| crystal | space group | theory | remark | energy of mixing from KBi2 and KPb2 in the Fd-3m structure [meV/atom] |
|---|---|---|---|---|
| KBiPb | No. 74 | r2SCAN | doubtful: the cell and its end members may not have kept one structure | -14.29 |